compound, space group, case, functional, remark, ΔE_rxn per atom removed (overall reaction) [eV]
bulk solid phase of LaF3, P-3c1, etch reaction LaF3(s) + CH3OH(g) → LaF2(OCH3)(g) + HF(g), rev-vdW-DF2//r2SCAN+rVV10, only r2SCAN+rVV10 has a lab check's verdict, 4.53
β-ZrF4(100) with one added ZrF4 unit, -, "reaction Zr* + 4 F* + TMEDA(g) → ZrF4(TMEDA)(g) (TMEDA = tetramethylethylenediamine) at the added Zr atom (originally bonded to 6 F), 1.54 nm² cell", r2SCAN+rVV10, not checked against measurements, -0.01
CuI(110), -, "reaction Cu* + I* + 2 CO(g) → Cu vacancy + CuI(CO)2(g) at a top Cu atom (originally bonded to 3 I), 1.52 nm² cell", ωB97M-V//r2SCAN+rVV10, not checked against measurements; includes a rearrangement of the surface; the vacancy's form may be peculiar to r2SCAN+rVV10, 2.21
LiF(100), -, "reaction Li* + F* + Zn(C2H5)2(g) → Li vacancy + Li(C2H5)(g) + ZnF(C2H5)(g) at a top Li atom (originally bonded to 5 F), 1.18 nm² cell", rev-vdW-DF2//r2SCAN+rVV10, r2SCAN+rVV10 missed its lab check on which materials etch, 5.32
"F-covered monoclinic ZrO2(-111), 18.0 F atoms/nm²", -, "reaction Zr* + 4 F* + TMEDA(g) → Zr vacancy + ZrF4(TMEDA)(g) (TMEDA = tetramethylethylenediamine) at a top Zr atom (originally bonded to already come out onto the surface, 6.4 Å from its site, and has 6 F), with surface reconstruction, 1.33 nm² surface cell", HSE06-D3(BJ)//r2SCAN+rVV10, "not checked against measurements; the surface has many rebuilt forms, and lower ones may exist; the surface is metastable, as it has a lower form", 0.63
bulk solid phase of NiCl2, R-3m, etch reaction NiCl2(s) + 2 SMe2(g) → NiCl2(SMe2)2(g), r2SCAN+rVV10, another spin state is close in energy, 0.22
bulk Cr2O3, R-3c, etch reaction 1/2 Cr2O3(s) + 3 Hhfac(g) → Cr(hfac)3(g) + 1.5 H2O(g), HSE06-D3(BJ)//r2SCAN+rVV10, only r2SCAN+rVV10 has a lab check's verdict, -0.55
bulk solid phase of LaCl3, P63/m, etch reaction LaCl3(s) + Hacac(g) → LaCl2(acac)(g) + HCl(g), ωB97M-V//r2SCAN+rVV10, only r2SCAN+rVV10 has a lab check's verdict, 3.06
bare rutile TiO2(110), -, "reaction Ti* + 4 HCOOH(g) → Ti vacancy holding 4 H + Ti(HCOO)4(g) at a top Ti atom (originally bonded to 5 O), 1.15 nm² cell", ωB97M-V//r2SCAN+rVV10, r2SCAN+rVV10 missed its lab check on which materials etch; sensitive to the slab's thickness, -0.91
bulk ZrF4, C2/c, etch reaction ZrF4(s) + 3 CH3OH(g) → ZrF(OCH3)3(g) + 3 HF(g), rev-vdW-DF2//r2SCAN+rVV10, only r2SCAN+rVV10 has a lab check's verdict, 3.15
bulk ScF3, Pm-3m, etch reaction ScF3(s) + 2 HCl(g) → ScFCl2(g) + 2 HF(g), rev-vdW-DF2//r2SCAN+rVV10, only r2SCAN+rVV10 has a lab check's verdict, 3.60
bulk solid phase of CuCl2, C2/m, etch reaction CuCl2(s) + 2 CH4(g) → Cu(CH3)2(g) + 2 HCl(g), RPBE//r2SCAN+rVV10, only r2SCAN+rVV10 has a lab check's verdict, 3.47
"fluorinated beta-Ga2O3(010), 11.6 F/nm²", -, "reaction Ga* + 3 F* + 2 H2O(g) → Ga vacancy + GaF(OH)2(g) + 2 HF(g) at a top Ga atom (originally bonded to 3 F and 2 O), lateral cell area of 1.37 nm²", r2SCAN+rVV10, "this method missed its lab check on which materials etch; the surface is metastable, as it has a lower form", 5.36
amorphous-phase AlOF, -, "reaction Al* + 3 F* + 3 CH3OH(g) → Al vacancy + Al(OCH3)3(g) + 3 HF(g) at a top Al atom (originally bonded to 4 F and 2 O), with surface reconstruction, 1.39 nm² surface cell", ωB97M-V//r2SCAN+rVV10, r2SCAN+rVV10 missed its lab check on which materials etch; one site of one small amorphous model, 6.90
"F-covered monoclinic HfO2(-111), 18.3 F atoms/nm²", -, "reaction Hf* + 4 F* + NH3(g) → Hf vacancy + HfF4(NH3)(g) at a top Hf atom (originally bonded to already come out onto the surface, 6.3 Å from its site, and has 6 F), with surface reconstruction, 1.31 nm² surface cell", RPBE//r2SCAN+rVV10, "not checked against measurements; the surface has many rebuilt forms, and lower ones may exist; the surface is metastable, as it has a lower form", 0.31
solid cobalt, P63/mmc, etch reaction Co(s) + 2 CO(g) → Co(CO)2(g), RPBE//r2SCAN+rVV10, only r2SCAN+rVV10 has a lab check's verdict, 0.63